DFT results

compound  case  method  remark  W 4f core-level shift (CLS) referenced to the same atom in the defect-free cell [eV]
amorphous Al2O3 between W(110) electrodes with 6.2 more O per nm²  W atom (bonded to 1 O at 2.03 Å, 8 W at 2.58 to 3.26 Å and 1 Al at 3.22 Å; 2.1 Å from the defect's centre; in the electrode's outer plane) at an O vacancy (1.4 Å outside the electrode's outer plane) in a stack  r2SCAN ΔSCF  atoms' shifts narrowly missed their lab check; one small model of the interface; the stack has a lower, rebuilt form  -0.34